First-principles data

Calculations on WS2 (2H polytype, P63/mmc) containing 7.7×10²⁰ Ge atoms per cm³ on 2.08% of its S lattice sites (bulk vdW solid, neutral dopant array, undoped-host lattice parameters from r2SCAN+rVV10, site point group 3m, SOC off) with TASK on r2SCAN+rVV10 geometries (remark: not checked against measurements; another form is close in energy, and other methods may prefer it) yield a share of the conduction band edge on Ge of 0.8 % and a spin splitting of the conduction band edge (minority minus majority) of 0.040 eV.